Calculated properties

Compound  Symmetry  Theory  Enthalpy of formation [eV atom⁻¹]
CaC2N2Se2  C2/c, monoclinic  r²SCAN  -0.40